## TiN(100) (bare) vs. a-Si₃N₄ (NH₂: 4.3 nm⁻², NH: 4.3 nm⁻²), initial uptake of (2,4-dimethylpentadienyl)(ethylcyclopentadienyl)ruthenium after the inhibitor butanal (100 Pa; a full layer wherever it stays), precursor partial pressure 10 Pa
transition-state theory on optB88-vdW//r2SCAN+rVV10 (no better than guessing on published processes) results
remark: r2SCAN+rVV10 missed its lab check on sticking probabilities; first steps on ideal surfaces, not a film's selectivity; one patch of a glass that a learned potential made; the slab has a lower form; this approach missed its lab check on selectivity; uptake on Si3N4 may be too low; uptake on TiN(100) may be too low
log₁₀ of the uptake selectivity ratio, TiN(100) over Si₃N₄, at 250 °C: -45.7
log₁₀ of the uptake selectivity ratio, TiN(100) over Si₃N₄, at 350 °C: -39.4